Calculated properties

We ran r2SCAN+rVV10 on barium and molybdenum co-doped ZrO2, antipolar orthorhombic phase (Pbca), at 3.12% and 3.12% of cation sites, respectively (zero external stress, random alloy modelled by one Zr30BaMoO64 SQS) and found that its mean atomic charge of Ba from Bader analysis is 1.54 e, its mean atomic charge of Zr from Bader analysis is 2.69 e, its mean atomic charge of Mo from Bader analysis is 2.85 e and its mean atomic charge of O from Bader analysis is -1.33 e.

We ran r2SCAN+rVV10 on tetragonal (P42/nmc) HfO2 with Ba on 6.25% of the cation sites and W on 6.25% of the cation sites (stress-free, one quasi-random Hf28Ba2W2O64 cell) (remark: the tetragonal cell is distorted, and is tetragonal only on average) and found that its mean atomic charge of Ba from Bader analysis is 1.54 e, its mean atomic charge of Hf from Bader analysis is 2.73 e, its mean atomic charge of W from Bader analysis is 3.09 e and its mean atomic charge of O from Bader analysis is -1.34 e.

When monoclinic P21/c Hf0.5Zr0.5O2 with 6.25% cation-site Ba doping and 3.12% of O sites vacant for charge compensation (Hf15Zr15Ba2O62 SQS supercell, one configuration, matched to the polar phase's (001) plane at 0% biaxial strain, own lowest-energy orientation) is calculated with r2SCAN+rVV10, the mean atomic charge of Ba from Bader analysis is 1.54 e, the mean atomic charge of Hf from Bader analysis is 2.71 e, the mean atomic charge of Zr from Bader analysis is 2.67 e and the mean atomic charge of O from Bader analysis is -1.35 e.

We ran r2SCAN+rVV10 on polar orthorhombic (Pca21) HfO2 with Ba on 3.12% of the cation sites and Mo on 3.12% of the cation sites (stress-free, one quasi-random Hf30BaMoO64 cell) and found that its mean atomic charge of Ba from Bader analysis is 1.54 e, its mean atomic charge of Hf from Bader analysis is 2.73 e, its mean atomic charge of Mo from Bader analysis is 2.84 e and its mean atomic charge of O from Bader analysis is -1.35 e.